{"compound": "GeO", "system": "As substituting for O in a sheet, 6.25% As", "method": "DFT-r2SCAN", "vertical height h between the lowest and highest atoms [Å]": 3.044, "average bond length at the dopant site (3 nearest neighbors) [Å]": 2.496, "relative change in area per atom [%]": 2.231}